Q: What does r2SCAN with semicore states give for an O atom (bonded to 2 In and 2 Zn at 2.01 to 2.15 Å) in amorphous In-Ga-Zn oxide (In:Ga:Zn = 3:1:1) (defect-free, quenched sample 2) (remark: such values missed their lab check; a learned potential made the glass)?
A: The ¹⁷O quadrupole coupling C_Q (eQV_zz/h) is 2.42 MHz.

Task: estimate the DFT (r2SCAN) result for an O atom (bonded to 1 In and 4 Zn; to 1 In and 3 Zn without the defect; 3.47 Å from the defect) at an O vacancy (charge 0; the missing O was bonded to 2 In and 2 Zn; nearest metals In at 1.4 Å, Zn at 2.1 Å, In at 2.7 Å, Zn at 3.2 Å and Zn at 3.3 Å) in amorphous InZnO_x (In/Zn = 1/3) (remark: such values missed their lab check; a learned potential made the glass; includes a lasting rearrangement of the glass).
Answer: ¹⁷O quadrupole coupling C_Q (eQV_zz/h) 2.92 MHz and η_Q 0.73

Q: What does DFT (r2SCAN) give for an O atom (bonded to 2 In and 2 Zn; 3.97 Å from the defect) at an O vacancy (charge +2; the missing O was bonded to 2 In and 1 Ga; nearest metals In at 2.0 Å, In at 2.2 Å, Ga at 2.3 Å, In at 3.6 Å and Zn at 3.8 Å) in amorphous phase of In-Ga-Zn-O with 10:1:1 cation stoichiometry (remark: such values missed their lab check; a learned potential made the glass; includes a lasting rearrangement of the glass)?
A: The ¹⁷O quadrupole coupling C_Q (eQV_zz/h) is 2.33 MHz and the η_Q is 0.42.

Task: estimate the DFT (r2SCAN) result for an O atom (bonded to 4 In at 2.13 to 2.28 Å) (the lower in coupling of 2 such) in amorphous phase of In-Ga-Zn-O with 4:1:1 cation stoichiometry (defect-free, melt-quenched sample 2) (remark: such values missed their lab check; a learned potential made the glass).
Answer: ¹⁷O quadrupole coupling C_Q (eQV_zz/h) -1.79 MHz and η_Q 0.60

Q: What does HSE06 on r2SCAN geometries give for an O atom (bonded to 2 In, 1 Ga and 1 Zn at 1.84 to 2.65 Å) in low-density a-InGaZnO₄ (ρ = 5.53 g/cm³) (defect-free, melt-quenched sample 6) (remark: such values missed their lab check; a learned potential made the glass)?
A: The ¹⁷O quadrupole coupling C_Q (eQV_zz/h) is 2.26 MHz.

Task: estimate the HSE06 on r2SCAN geometries result for an O atom (bonded to 3 Ga at 1.84 to 2.01 Å) (the lower in coupling of 2 such) in a-Ga₂O₃ (defect-free, melt-quenched sample 3) (remark: such values missed their lab check; a learned potential made the glass).
Answer: ¹⁷O quadrupole coupling C_Q (eQV_zz/h) 5.21 MHz

Task: estimate the LAK on r2SCAN geometries result for an O atom (bonded to 2 In and 1 Ga; 3.47 Å from the defect) at interstitial H (charge +1; as a hydroxyl; nearest metals Ga at 2.4 Å, Ga at 2.5 Å, Ga at 2.5 Å, Ga at 2.7 Å and In at 3.2 Å) in amorphous phase of In-Ga-Zn-O with 1:3:2 cation stoichiometry (remark: such values missed their lab check; a learned potential made the glass).
Answer: ¹⁷O quadrupole coupling C_Q (eQV_zz/h) 3.81 MHz

Task: estimate the LAK on r2SCAN geometries result for an O atom (of a hydroxyl; neighbours Ga at 2.02 Å (which has 5 O), Zn at 2.07 Å (4 O), In at 2.48 Å (6 O); H at 0.979 Å; 0.98 Å from the defect) at interstitial H (charge +1; as a hydroxyl; nearest metals Ga at 2.5 Å, Zn at 2.6 Å, In at 2.8 Å, In at 2.8 Å and In at 3.0 Å) in amorphous phase of In-Ga-Zn-O with 2:2:1 cation stoichiometry (remark: such values missed their lab check; a learned potential made the glass).
Answer: ¹⁷O quadrupole coupling C_Q (eQV_zz/h) -6.04 MHz and η_Q 0.71

Task: estimate the DFT (r2SCAN) result for an O atom (bonded to 1 In, 1 Ga and 2 Zn at 1.84 to 2.38 Å) in amorphous phase of In-Ga-Zn-O with 5:1:6 cation stoichiometry (defect-free, melt-quenched sample 1) (remark: such values missed their lab check; a learned potential made the glass).
Answer: ¹⁷O quadrupole coupling C_Q (eQV_zz/h) -3.66 MHz and η_Q 0.17

Q: What does r2SCAN with semicore states give for an O atom (bonded to 4 In at 2.09 to 2.22 Å) in amorphous In2O3 (defect-free, quenched sample 4) (remark: such values missed their lab check; a learned potential made the glass)?
A: The ¹⁷O quadrupole coupling C_Q (eQV_zz/h) is 2.74 MHz.

Q: What does DFT (r2SCAN) give for an O atom (bonded to 2 In, 1 Ga and 1 Zn; 4.00 Å from the defect) at an O vacancy holding two H (charge +2; as one H on metal and a hydroxyl; the missing O was bonded to 3 In; nearest metals In at 2.1 Å, In at 2.5 Å, Zn at 2.8 Å, In at 2.9 Å and Zn at 3.4 Å) in amorphous phase of In-Ga-Zn-O with 4:2:3 cation stoichiometry (remark: such values missed their lab check; a learned potential made the glass)?
A: The ¹⁷O quadrupole coupling C_Q (eQV_zz/h) is -2.73 MHz and the η_Q is 0.37.

Q: What does DFT (r2SCAN) give for an O atom (bonded to 1 In, 1 Ga and 1 Zn; 3.20 Å from the defect) at an O vacancy holding one H (charge +1; as H on metal; the missing O was bonded to 2 Ga and 1 Zn; nearest metals Ga at 1.8 Å, Zn at 2.1 Å, Ga at 2.3 Å, Zn at 2.9 Å and In at 3.2 Å) in amorphous phase of In-Ga-Zn-O with 2:1:2 cation stoichiometry (remark: such values missed their lab check; a learned potential made the glass)?
A: The ¹⁷O quadrupole coupling C_Q (eQV_zz/h) is 4.05 MHz and the η_Q is 0.81.

Task: estimate the LAK on r2SCAN geometries result for an O atom (bonded to 2 In and 2 Ga; 3.45 Å from the defect) at an O vacancy (charge +2; the missing O was bonded to 2 In and 1 Zn; nearest metals In at 2.3 Å, In at 2.6 Å, Zn at 2.8 Å, Ga at 2.9 Å and Ga at 3.4 Å) in amorphous phase of In-Ga-Zn-O with 3:2:1 cation stoichiometry (remark: such values missed their lab check; a learned potential made the glass).
Answer: ¹⁷O quadrupole coupling C_Q (eQV_zz/h) -2.85 MHz

Task: estimate the HSE06 on r2SCAN geometries result for an O atom (bonded to 2 In, 1 Ga and 1 Zn at 1.85 to 2.41 Å) in amorphous In-Ga-Zn oxide (In:Ga:Zn = 2:1:1) (defect-free, quenched sample 3) (remark: such values missed their lab check; a learned potential made the glass).
Answer: ¹⁷O quadrupole coupling C_Q (eQV_zz/h) -3.13 MHz

Q: What does HSE06 on r2SCAN geometries give for an O atom (bonded to 2 In and 2 Ga; to 2 In and 1 Ga without the defect; 2.58 Å from the defect) at interstitial H (charge -1; as H on metal; nearest metals In at 1.9 Å, In at 2.0 Å, Ga at 2.6 Å, In at 2.9 Å and Ga at 3.4 Å) in amorphous In-Ga oxide (In:Ga = 1:1) (remark: such values missed their lab check; a learned potential made the glass; usually not the lowest form at this charge; includes a lasting rearrangement of the glass)?
A: The ¹⁷O quadrupole coupling C_Q (eQV_zz/h) is -2.90 MHz.

Task: estimate the DFT (r2SCAN) result for an O atom (bonded to 1 In and 2 Ga at 1.82 to 2.20 Å) in amorphous InGaO_x (In/Ga = 1/5) (defect-free, melt-quenched sample 2) (remark: such values missed their lab check; a learned potential made the glass).
Answer: ¹⁷O quadrupole coupling C_Q (eQV_zz/h) 6.33 MHz and η_Q 0.20